r2SCAN+rVV10 run on hexagonal NbN(10-10) on AuSn(10-10) finished: work of separation = 0.88 J/m², shortest distance across = 2.22 Å, contact potential = 1.18 eV
r2SCAN+rVV10 run on monoclinic HfZrO4(001) [ferroelectric hafnia (100)] on K2PtS2(001) finished: work of separation = 0.40 J/m², shortest distance across = 2.77 Å, interface dipole = 1.47 eV
r2SCAN+rVV10 run on Bi4Te3(10-14) on MgH2(100) finished: work of separation = 0.35 J/m², shortest distance across = 1.90 Å, interface dipole = 0.36 eV
r2SCAN+rVV10 run on TiTe2(0001) on ZrN(100) finished: work of separation = 1.40 J/m², shortest distance across = 3.01 Å, contact potential = 2.86 eV